DFT results

Y2CS (P6_3/mmc, no. 194) was studied in HSE, where its calculated largest energy gap near the Fermi level equals 0.698 eV and its calculated gap between the highest occupied and lowest unoccupied levels equals 0.698 eV.